Task: estimate the ωB97M-V/SMD//B3LYP-D4 result for the second transition state in the aqueous cleavage of the Ge-Ge bond of Ge(OH)2-Ge on an edge of a ten-atom cage cut from germanium and capped with H, as on a (100) face (a cluster model of germanium) by HF (3 further explicit waters, etchant at 1 mol/L, associative path; at this point: Ge-Ge breaks).
Answer: bond order (Wiberg) of the Ge–Ge linkage to the departing fragment 0.10, intrinsic atomic orbital partial charge on the central germanium atom 1.34 e and leaving-germanium IAO charge -0.39 e

Task: estimate the ωB97M-V/SMD//B3LYP-D4 result for the transition state in the aqueous oxidation of the Ge-Ge bond of GeH(SiH3)2-GeH3 (a cluster model of SiGe) by peracetic acid (3 further explicit waters, etchant at 1 mol/L, one-step oxidation; at this point: 2 Ge-O bonds form, Ge-Ge breaks and O-O breaks) (remark: probably too high, as this functional overestimates saddles with a long O-O bond).
Answer: bond order (Wiberg) of the Ge–Ge linkage to the departing fragment 0.71, intrinsic atomic orbital partial charge on the central germanium atom -0.01 e, leaving-germanium IAO charge 0.40 e and Wiberg bond index (WBI) for the incipient Ge–O bond 0.19

Q: What does ωB97M-V/SMD//B3LYP-D4 give for the intermediate in the aqueous cleavage of the Ge-Ge bond of GeH(SiH3)2-GeH3 (a cluster model of SiGe) by HF2⁻ (3 further explicit waters, etchant at 1 mol/L, direct path with no adduct; at this point: with the bond broken and a new group on the center)?
A: The bond order (Wiberg) of the Ge–Ge linkage to the departing fragment is 0.09, the intrinsic atomic orbital partial charge on the central germanium atom is 0.45 e, the leaving-germanium IAO charge is -0.30 e and the Wiberg bond order of the new Ge–F bond is 0.45.

Q: What does ωB97M-V/SMD//B3LYP-D4 give for the first transition state in the aqueous oxidation of the Ge-Ge bond of Ge(GeH3)F2-GeH3 (a cluster model of germanium) by peracetic acid (3 further explicit waters, etchant at 1 mol/L, multistep oxidation; at this point: Ge-O forms and H transfer)?
A: The bond order (Wiberg) of the Ge–Ge linkage to the departing fragment is 0.93, the intrinsic atomic orbital partial charge on the central germanium atom is 0.98 e, the leaving-germanium IAO charge is 0.28 e and the Wiberg bond index (WBI) for the incipient Ge–O bond is 0.27.

Task: estimate the ωB97M-V/SMD//B3LYP-D4 result for the second transition state in the aqueous cleavage of the Ge-Ge bond of Ge(GeH3)(OH)2-GeH3 (a cluster model of germanium) by OH⁻ with N(CH3)4⁺ (3 further explicit waters, etchant at 1 mol/L, its parts already together, associative path; at this point: Ge-Ge breaks).
Answer: bond order (Wiberg) of the Ge–Ge linkage to the departing fragment 0.20, intrinsic atomic orbital partial charge on the central germanium atom 1.28 e and leaving-germanium IAO charge -0.37 e

Q: What does ωB97M-V/SMD//B3LYP-D4 give for the first intermediate in the aqueous cleavage of the Ge-Ge bond of Ge(GeH3)(OH)2-GeH3 (a cluster model of germanium) by F⁻ with NH4⁺ (3 further explicit waters, etchant at 1 mol/L, its parts already together, associative path; at this point: adduct)?
A: The bond order (Wiberg) of the Ge–Ge linkage to the departing fragment is 0.93, the intrinsic atomic orbital partial charge on the central germanium atom is 0.95 e, the leaving-germanium IAO charge is 0.24 e and the Wiberg bond order of the new Ge–F bond is 0.25.

Task: estimate the ωB97M-V/SMD//B3LYP-D4 result for the first transition state in the aqueous cleavage of the Ge-Ge bond of GeH2(OH)-GeH3 (a cluster model of germanium) by OH⁻ (3 further explicit waters, etchant at 1 mol/L, associative path; at this point: Ge-O forms and H transfer).
Answer: bond order (Wiberg) of the Ge–Ge linkage to the departing fragment 0.96, intrinsic atomic orbital partial charge on the central germanium atom 0.67 e, leaving-germanium IAO charge 0.24 e and Wiberg bond index (WBI) for the incipient Ge–O bond 0.22

Q: What does ωB97M-V/SMD//B3LYP-D4 give for the intermediate in the aqueous oxidation of the Ge-Ge bond of Ge(GeH3)F2-GeH3 (a cluster model of germanium) by H2O2 (3 further explicit waters, etchant at 1 mol/L, multistep oxidation; at this point: adduct)?
A: The bond order (Wiberg) of the Ge–Ge linkage to the departing fragment is 0.93, the intrinsic atomic orbital partial charge on the central germanium atom is 0.95 e, the leaving-germanium IAO charge is 0.28 e and the Wiberg bond order of the new Ge–O bond is 0.60.